With r²SCAN+rVV10, we obtain for P-3m1 Ta2C(0001) on P63/mmc InSe(0001) (remark: this method failed a lab check: work of separation) a W<sub>sep</sub> of 1.91 J m-2.
Calculations on Pd<sub>2</sub>B(101) (Pnnm) grown on copper diselenide (010) (Pnnm) with r²SCAN+rVV10 yield a W<sub>sep</sub> of 1.34 J m-2, a minimum atom–atom distance between film and substrate of 2.09 Å and a junction contact potential of -0.07 eV.
With r²SCAN+rVV10, we obtain for palladium(111) (Fm-3m) grown on beryllium silicon nitride (100) (Pna2<sub>1</sub>) (remark: this method failed a lab check: work of separation) a W<sub>sep</sub> of 3.01 J m-2.
With r²SCAN+rVV10, we obtain for barium zinc fluoride (010) (Cmc2<sub>1</sub>) grown on magnesium aluminate (110) (Fd-3m) a W<sub>sep</sub> of 0.98 J m-2, a minimum atom–atom distance between film and substrate of 1.82 Å and an interface dipole of -0.83 eV.
With r²SCAN+rVV10, we obtain for lanthanum borate (101) (Pnma) grown on scandium niobate (010) (P2/c) a W<sub>sep</sub> of 1.18 J m-2, a minimum atom–atom distance between film and substrate of 2.10 Å and an interface dipole of -0.79 eV.
With r²SCAN+rVV10, we obtain for P-6m2 TaN(10-10) on Fm-3m ErAs(100) a W<sub>sep</sub> of 0.86 J m-2, a minimum atom–atom distance between film and substrate of 2.55 Å and a junction contact potential of 1.40 eV.
With r²SCAN+rVV10, we obtain for zirconium digermanide (001) (Cmcm) grown on iron diphosphide (001) (Pnnm) (remark: this method failed a lab check: work of separation) a W<sub>sep</sub> of 2.49 J m-2.
Calculations on Mg<sub>3</sub>NF<sub>3</sub>(100) (Pm-3m) grown on HfPdSn(100) (F-43m) with r²SCAN+rVV10 yield a W<sub>sep</sub> of 1.04 J m-2, a minimum atom–atom distance between film and substrate of 2.07 Å and an interface dipole of -1.39 eV.
Calculations on magnesium aluminate (110) (Fd-3m) grown on gallium arsenide (110) (F-43m) with r²SCAN+rVV10 yield a W<sub>sep</sub> of 1.12 J m-2, a minimum atom–atom distance between film and substrate of 1.94 Å and an interface dipole of -1.21 eV.
Calculations on hafnium triselenide (001) (P2<sub>1</sub>/m) grown on aluminum phosphide (110) (F-43m) with r²SCAN+rVV10 yield a W<sub>sep</sub> of 0.36 J m-2, a minimum atom–atom distance between film and substrate of 2.92 Å and an interface dipole of -1.03 eV.
Calculations on copper diselenide (010) (Pnnm) grown on In<sub>4</sub>Sn<sub>3</sub>O<sub>12</sub>(001) (P-1) with r²SCAN+rVV10 (remark: this method failed a lab check: work of separation) yield a W<sub>sep</sub> of 0.78 J m-2.
Calculations on calcium stannate (01-12) (R-3) grown on strontium oxide (100) (Fm-3m) with r²SCAN+rVV10 yield a W<sub>sep</sub> of 0.90 J m-2, a minimum atom–atom distance between film and substrate of 2.08 Å and an interface dipole of 1.19 eV.
Calculations on Ru(0001) on Al2O3(01−12) (corundum structure) with r²SCAN+rVV10 (remark: this method failed a lab check: a work of adhesion's change between two substrates) yield a W<sub>sep</sub> of 1.61 J m-2, a W<sub>adh</sub> (upper limit 2 × metal surface energy) of 1.61 J m-2 and a contact angle of 120 deg.
Calculations on bilayer HfS<sub>2</sub> with r²SCAN+rVV10 (remark: this method failed a lab check: work of separation) yield a work of separation W<sub>sep</sub> of 0.271 J m-2.
Calculations on zinc germanium arsenide (110) (I-42d) grown on InGaAs<sub>2</sub>(112) (P-4m2) [zincblende (110)], coincidence cell 2 with r²SCAN+rVV10 yield a W<sub>sep</sub> of 1.53 J m-2, a d<sub>min</sub> across the interface of 2.43 Å and an interface dipole of 0.19 eV.
Calculations on praseodymium(0001) (P6<sub>3</sub>/mmc) grown on nickel monosilicide (011) (Pnma) with r²SCAN+rVV10 yield a W<sub>sep</sub> of 3.20 J m-2, a minimum atom–atom distance between film and substrate of 2.81 Å and a junction contact potential of -1.45 eV.
Calculations on Ia-3d Gd3Ga5O12(110) on I-42d AgAlSe2(101) with r²SCAN+rVV10 yield a W<sub>sep</sub> of 1.56 J m-2, a minimum atom–atom distance between film and substrate of 1.75 Å and an interface dipole of -2.20 eV.
With r²SCAN+rVV10, we obtain for YPd<sub>3</sub>(111) (Pm-3m) grown on boron nitride (0001) (P6<sub>3</sub>/mmc) (remark: this method failed a lab check: work of separation) a W<sub>sep</sub> of 0.54 J m-2.
Calculations on TmTl(111) (Pm-3m) grown on SrMg<sub>2</sub>Sb<sub>2</sub>(0001) (P-3m1) with r²SCAN+rVV10 (remark: this method failed a lab check: work of separation) yield a W<sub>sep</sub> of 1.32 J m-2.
Calculations on Pmc21 AlGaN2(010) [wurtzite (10-10)] on R-3c IrF3(10-11) with r²SCAN+rVV10 yield a W<sub>sep</sub> of 1.34 J m-2, a minimum atom–atom distance between film and substrate of 1.93 Å and an interface dipole of -1.63 eV.
Calculations on the molybdenum(110)/Sr-terminated strontium zirconate (101) (orthorhombic perovskite structure) interface with r²SCAN+rVV10 (remark: this method failed a lab check: a work of adhesion's change between two substrates) yield a W<sub>sep</sub> of 1.09 J m-2, a W<sub>adh</sub> (upper limit 2 × metal surface energy) of 1.09 J m-2 and a contact angle of 133 deg.
With r²SCAN+rVV10, we obtain for lanthanum oxide (0001) (P-3m1) grown on hafnium silicate (100) (I4<sub>1</sub>/amd) a W<sub>sep</sub> of 1.93 J m-2, a minimum atom–atom distance between film and substrate of 2.00 Å and an interface dipole of -1.54 eV.
With r²SCAN+rVV10, we obtain for cobalt monosilicide (110) (P2<sub>1</sub>3) grown on boron phosphide (110) (F-43m) (remark: this method failed a lab check: work of separation) a W<sub>sep</sub> of 2.43 J m-2.
With r²SCAN+rVV10, we obtain for lanthanum tristannide (100) (Pm-3m) grown on germanium monosulfide (001) (Pnma) (remark: this method failed a lab check: work of separation) a W<sub>sep</sub> of 0.70 J m-2.
With r²SCAN+rVV10, we obtain for cesium peroxide (011) (Immm) grown on strontium titanate (110) (Pm-3m) a W<sub>sep</sub> of 0.34 J m-2, a minimum atom–atom distance between film and substrate of 3.12 Å and an interface dipole of -2.16 eV.
With r²SCAN+rVV10, we obtain for Pcca BiGaO3(001) on Fd-3m Si(110) a W<sub>sep</sub> of 1.64 J m-2, a minimum atom–atom distance between film and substrate of 1.69 Å and an interface dipole of -0.18 eV.
Calculations on Pd<sub>2</sub>Ge(10-10) (P-62m) grown on SrMg<sub>2</sub>N<sub>2</sub>(10-11) (P-3m1) with r²SCAN+rVV10 (remark: this method failed a lab check: work of separation) yield a W<sub>sep</sub> of 1.47 J m-2.
Calculations on calcium peroxide (001) (I4/mmm) grown on Zr<sub>3</sub>GeO<sub>8</sub>(001) (I-42m) with r²SCAN+rVV10 yield a W<sub>sep</sub> of 0.66 J m-2, a minimum atom–atom distance between film and substrate of 2.17 Å and an interface dipole of -0.66 eV.
Calculations on hafnium carbide (100) (Fm-3m) grown on gallium oxide (01-12) (R-3c) with r²SCAN+rVV10 (remark: this method failed a lab check: work of separation) yield a W<sub>sep</sub> of 1.27 J m-2.
With r²SCAN+rVV10, we obtain for barium stannate (110) (Pm-3m) grown on zinc metatitanate (10-14) (R-3) a W<sub>sep</sub> of 1.93 J m-2, a minimum atom–atom distance between film and substrate of 1.81 Å and an interface dipole of -0.51 eV.
Calculations on gold(111) (Fm-3m) grown on nickel germanide (101) (Pnma) with r²SCAN+rVV10 yield a W<sub>sep</sub> of 2.44 J m-2, a minimum atom–atom distance between film and substrate of 2.52 Å and a junction contact potential of 0.55 eV.
With r²SCAN+rVV10, we obtain for Fd-3m Lu2Sn2O7(110) on Pnma GdGaO3(100) a W<sub>sep</sub> of 1.32 J m-2, a minimum atom–atom distance between film and substrate of 2.01 Å and an interface dipole of -0.16 eV.